First-principles data

Within vdW-DF2, InB2N2P (I-4m2) is found to have a formation enthalpy of 0.07 eV per atom.

ordered Sr2Sb0.5As0.5 (Cmcm, #63) was studied in rSCAN (remark: doubtful: it includes the strain energy of another functional's geometry), where its formation energy referenced to the I4/mmm phases of Sr2Sb and Sr2As equals 14.80 meV/atom.

Within MS2, Cd3S2Se (Cmc2_1, #36) (remark: doubtful: it includes the strain energy of another functional's geometry) is found to have a formation enthalpy of -0.60 eV per atom.

Within DFT (r2SCAN), CsAcF4 (P4/mmm) (+1% uniaxial strain along [001]) is found to have a static k value of 7.4.